First-principles data

formula & system & functional & remark & initial-state contribution to the Ti 2p3/2 core-level shift relative to the substrate peak [eV] \\
\hline
hydroxylated (001) surface of anatase TiO$_{2}$ with 4.7 terminal OH groups per nm² & surface Ti atom (bonded to 5 O, and to Cl of the adsorbate; 1.6 Å below the adsorbate-free surface's top heavy atom; one of 3 alike) beside intact adsorbed ZrCl4, θ = 0.78 nm⁻² & r²SCAN ΔSCF on r²SCAN+rVV10 geometries & its lab check passed, but had no case like this; the real surface's full reconstruction is left out; less sure for a transition metal in a compound & -0.14 \\